DFT results

According to DFT-r2SCAN, AgAuSn4 (P2/m, monoclinic) has an imaginary part of the interband dielectric function at 3 eV of 6.4 and an imaginary part of the interband dielectric function at 5 eV of 3.8.